DFT results

Task: estimate the PBEsol+DMFT result for a thin (0001)-oriented layer of Sc2Ni6Si (≈11-Å-thick layer with the outermost Ni substituted by Pt, indices in the ordered crystal's lattice basis).
Answer: largest long-lived d-shell local moment in the paramagnetic state 0.033 μ_B, maximum equal-time d-shell moment 0.998 μ_B and effective mass enhancement 1.117

Q: What does r²SCAN give for the (110) face of YScRuAg (P4mm, tetragonal) (11.7-Å-thick slab)?
A: The specific surface energy is 1.38 J m-2.

Q: What does PBEsol give for neutral molybdenum on the tungsten site in NbWMo2 (Fm-3m, cubic) (32 atoms per supercell, pure elements as reference)?
A: The formation enthalpy is 0.08 eV.

Task: estimate the r²SCAN result for V2RuSi2 (P4/mbm).
Answer: mean atomic volume 12.9 A^3/atom

Task: estimate the PBEsol result for Mg substituting for Ni in ZrNi2Si2 (I4/mmm) (1 in 10).
Answer: DOS within ~0.4 eV of EF 0.499 states/eV per atom

Q: What does r2SCAN+rVV10 give for a neutral missing sulfur atom (next to 2 Mo and 1 V) in V2ReMoS8 (Pmm2, orthorhombic) (24 atoms per supercell, pure elements as reference)?
A: The formation enthalpy is 2.93 eV.

Q: What does PET-OMAD-S (machine-learned potential) give for Cd substituting for In in Sc2InAlC (P4/mmm) (1 in 6)?
A: The ΔE_sub is 0.51 eV.

Task: estimate the PBEsol result for a thin (11-20)-oriented layer of BaSrPtSi (≈11-Å-thick layer with the outermost Ba substituted by K, indices in the ordered crystal's lattice basis).
Answer: vacuum work function 2.65 eV

Task: estimate the r²SCAN result for Ni2Cu5 (Immm, orthorhombic).
Answer: mean atomic volume 11.1 A^3/atom

Q: What does PBEsol give for Ge substituting for Bi (site 2 of 2) in BaBiO3 (R3) (1 in 8)?
A: The net spin magnetization integrated over the cell is 1 μ_B and the largest local magnetic moment (spin contribution) is 0.126 μ_B.

Q: What does HSE06 give for a neutral nitrogen interstitial in Hf4ZnN2S (P-6m2, hexagonal) (32 atoms per supercell)?
A: The DOS within ~0.4 eV of EF is 0.223 states/eV per atom.

Q: What does r²SCAN give for the (010) face of CdZn2S3 (Cc, monoclinic) (17.6-Å-thick slab)?
A: The mean nearest-neighbour distance is 2.343 Å, the extent of the slab's atomic coordinates along the surface normal is 16.04 Å and the shortest interatomic distance is 2.244 Å.